Simulation summary

Compound, Case, Functional, Remark, Result
CoCl on Co/Si-terminated CoSi(100) with 15.4 preadsorbed Si atoms per nm², slab area 1.56 × 10⁻¹⁴ cm² per cell, rev-vdW-DF2, "the surface itself rearranges; the layer rearranges into a higher form than its reference, and a lower one may exist; an adsorbed state may be short-lived; the layer is metastable", net charge of the adsorbed species by Bader analysis -1.00 e; change in work function due to adsorption 0.17 eV; highest-frequency harmonic mode of the adsorbate 239 cm-1
CoCp(CO)2 adsorbed on α-cristobalite SiO2(101) with 2.4 OSiMe3 and 2.4 OH per nm², molecularly adsorbed at 0.61 per nm², r2SCAN+rVV10, one of several forms of this termination, net charge of the adsorbed species by Bader partitioning 0.02 e; adsorption-induced vacuum level shift -0.35 eV
CH3NH on the (111) surface of molybdenum, -, rev-vdW-DF2, -, net charge of the adsorbed species by Bader analysis -0.53 e; adsorption-induced work function change at a coverage of one adsorbate per 1.2 nm² -0.33 eV; highest-frequency harmonic mode of the adsorbate 3309 cm-1
SiHOC(CF3)(CHC(CF3)(O))/Ru(0001), -, rev-vdW-DF2, -, net charge of the adsorbed species by Bader analysis -0.66 e; adsorption-induced work function change at a coverage of one adsorbate per 1.59 nm² 0.19 eV; highest-frequency harmonic mode of the adsorbate 3006 cm-1
PCl3/C54-TiSi2(001) adsorption system with a bare substrate, molecularly adsorbed at 0.64 per nm², r2SCAN+rVV10, "the thin slab distorts; the surface is metastable, as it has a lower form; at best metastable, as a reacted form is lower in r2SCAN+rVV10", net charge of the adsorbed species by Bader partitioning -0.41 e; adsorbate-induced work function change 0.34 eV
C adatom on Rh(111) precovered with 4.0 I atoms per nm², slab area 1.01 × 10⁻¹⁴ cm² per cell, rev-vdW-DF2, -, net charge of the adsorbed species by Bader analysis -0.39 e; change in work function due to adsorption 0.08 eV; highest-frequency harmonic mode of the adsorbate 579 cm-1
"acetylacetone (enol) adsorbed on Si(100)-(2×1), with one Cl on each dimer atom", molecularly adsorbed at 0.85 per nm², r2SCAN+rVV10, -, net charge of the adsorbed species by Bader partitioning 0.01 e; adsorption-induced vacuum level shift -0.15 eV
Ti(OiPr)4 adsorbed on bare Co(0001), molecularly adsorbed at 0.68 per nm², r2SCAN+rVV10, -, net charge of the adsorbed species by Bader partitioning -0.19 e; adsorbate-induced work function change -1.87 eV; modulus of the adsorbate's Hirshfeld-projected spin magnetic moment 0.15 Bohr magnetons
GaCl3 adsorbed on amorphous Al2O3 with 7.2 OH per nm², "coverage 0.90 per nm², intact", r2SCAN+rVV10, "one small patch, and a learned potential made the glass; the surface is metastable, as it has a lower form; a bond of the surface opens", net charge of the adsorbed species by Bader partitioning -0.12 e; adsorption-induced vacuum level shift 0.89 eV
CF4 adsorbed at the bare (-111) face of monoclinic ZrO2, molecularly adsorbed at 0.75 per nm², r2SCAN+rVV10, -, net charge of the adsorbed species by Bader partitioning -0.02 e; adsorption-induced vacuum level shift -0.25 eV
"C2H4 adsorbed on Ir(111), with a quarter layer of O in fcc hollows (2×2)", "coverage 0.98 per nm², intact", r2SCAN+rVV10, -, net charge of the adsorbed species by Bader partitioning 0.09 e; adsorbate-induced work function change -0.55 eV
Ge(NMe2)4 adsorbed on bare Cu(111), molecularly adsorbed at 1.14 per nm², r2SCAN+rVV10, -, net charge of the adsorbed species by Bader partitioning -0.01 e; adsorbate-induced work function change -1.96 eV